{"formula": "tetragonal MgSc3Pd12", "sg": "P4/mmm", "case": "neutral Sc vacancy defect (Vac_Sc) (site 2 of 2), 32 atoms/cell", "xc": "DFT (r2SCAN)", "density of states within about 0.4 eV of the Fermi level [states/eV per atom]": 0.764}
{"formula": "ZrSnSe4", "case": "Y replacing Zr (Y_Zr) in a sheet, site fraction 1/4", "xc": "hybrid DFT (HSE06)", "calculated widest gap near the Fermi level [eV]": 1.179, "calculated gap between filled and empty levels [eV]": 0.000}
{"formula": "rhombohedral V7W6", "sg": "R-3m", "xc": "PET-OMat-S (machine-learned potential)", "lowest optical phonon at the zone centre (negative if imaginary) [cm⁻¹]": 75.46}
{"formula": "Sr2AuCu", "sg": "P21/m", "case": "La substituting for Sr (next to 3 Au and 4 Cu), 1 in 16", "xc": "r2SCAN+SOC", "remark": "doubtful: it includes the strain energy of another functional's geometry", "substitution energy [eV]": -0.02}
{"formula": "Heusler YAu2In", "sg": "Fm-3m", "case": "(110) surface, 9.7 Å film", "xc": "hybrid DFT (HSE06)", "density of states within about 0.2 eV of the Fermi level [states/eV per atom]": 0.442}
{"formula": "alpha-SnO", "sg": "P4/nmm", "case": "Cd substituting for Sn, 1 in 16", "xc": "rev-vdW-DF2", "substitution energy [eV]": 1.06}
{"formula": "monoclinic AgPbBr3", "sg": "Pm", "case": "neutral Br vacancy defect (Vac_Br) (site 1 of 3), 35 atoms/cell", "xc": "DFT (r2SCAN)", "net spin moment of the cell [μB]": 1, "largest spin moment on one atom [μB]": 0.192}
{"formula": "rhombohedral LiSnBr3", "sg": "R3c", "case": "(11-20) surface, 7.2 Å thick film", "xc": "DFT (r2SCAN)", "electron affinity [eV]": 3.04}
{"formula": "monoclinic AgH3NBr", "sg": "P21/m", "case": "(010) surface, 11.8 Å thick film", "xc": "DFT (r2SCAN)", "electron affinity [eV]": 2.59}
{"formula": "trigonal Ac2O3", "sg": "P-3m1", "case": "S replacing O (S_O) (6-fold site), site fraction 1/27", "xc": "hybrid DFT (HSE06)", "calculated widest gap near the Fermi level [eV]": 4.801, "calculated gap between filled and empty levels [eV]": 4.801}
{"formula": "trigonal Cs2FeF6", "sg": "P-3m1", "xc": "DFT (PBEsol)", "density of states within about 0.2 eV of the Fermi level [states/eV per atom]": 0.612, "spin polarisation near the Fermi level [%]": 95.80, "largest spin moment on one atom [μB]": 3.166}
{"formula": "tetragonal TiRh4Zn2Ga", "sg": "P4/mmm", "case": "neutral Zn vacancy defect (Vac_Zn) (site 2 of 2), 32 atoms/cell", "xc": "hybrid DFT (HSE06)", "density of states within about 0.4 eV of the Fermi level [states/eV per atom]": 0.239}
{"formula": "HfZrNi2Ge4", "sg": "P4mm", "case": "Pt substituting for Ni, 1 in 8", "xc": "DFT (PBEsol)", "density of states within about 0.4 eV of the Fermi level [states/eV per atom]": 0.600}
{"formula": "rhombohedral Co3Ge2", "sg": "R-3m", "case": "(10-11) surface, 8.3 Å thick film", "xc": "DFT (r2SCAN)", "calculated band gap [eV]": 0.00}
{"formula": "orthorhombic TaAu2", "sg": "Cmmm", "xc": "BEEF-vdW", "volume [Å³ per atom]": 17.8}
{"formula": "rhombohedral LiLuTe2", "sg": "R-3m", "case": "(11-20) surface, 10.5 Å thick film", "xc": "hybrid DFT (HSE06)", "electron affinity [eV]": 3.41}
{"formula": "CaZnSbH", "sg": "R3m", "case": "(11-20) surface, 4.3 Å film", "xc": "BLYP+D3(BJ)", "surface energy [J/m²]": 0.88}
{"formula": "tetragonal YbCu2Si2", "sg": "I4/mmm", "case": "(100) surface, 7.8 Å thick film", "xc": "DFT (PBEsol)", "surface energy [J/m²]": 1.69}
{"formula": "trigonal TiSnS2Se2", "sg": "P-3m1", "case": "Nb replacing Ti (Nb_Ti), site fraction 1/4", "xc": "B1WC", "remark": "doubtful", "net spin moment of the cell [μB]": 0.500, "largest spin moment on one atom [μB]": 0.222}
{"formula": "trigonal LaYCu2O4", "sg": "P-3m1", "case": "F replacing O (F_O) (site 2 of 2), site fraction 1/16", "xc": "hybrid DFT (HSE06)", "calculated widest gap near the Fermi level [eV]": 2.347, "calculated gap between filled and empty levels [eV]": 0.600, "net spin moment of the cell [μB]": 1, "largest spin moment on one atom [μB]": 0.205}
{"formula": "MgCN2", "sg": "R-3m", "case": "(11-20) surface, 8.2 Å film", "xc": "DFT (PBEsol)", "calculated band gap [eV]": 3.47}
{"formula": "Ba3SrTaNbO9", "sg": "P3m1", "xc": "HSE06@PBE", "calculated band gap [eV]": 5.09}
{"formula": "tetragonal Ta3Mo2", "sg": "I4/mmm", "case": "vanadium replacing Mo, site fraction 1/10", "xc": "HSE12", "density of states within about 0.4 eV of the Fermi level [states/eV per atom]": 0.667}
{"formula": "Sc5SbSe5", "sg": "C2/m", "case": "(100) surface, 11.5 Å film", "xc": "hybrid DFT (HSE06)", "calculated band gap [eV]": 0.00}